First-principles data

compound; method; remark; vacancy-mediated migration barrier of substitutional As on Rh sites along [001], as an As–vacancy pair [eV]; vacancy-mediated migration barrier of substitutional As on Rh sites along [1-20], as an As–vacancy pair [eV]; Em^[001] (As interstitial/interstitialcy) [eV]; Em^[1-20] (As interstitial/interstitialcy) [eV]
diffusion of As along the fcc Rh Σ5 (210)[001] symmetric tilt GB; PBEsol; the same calculation in r2SCAN missed its lab check; 0.99; 1.76; 1.10; 1.79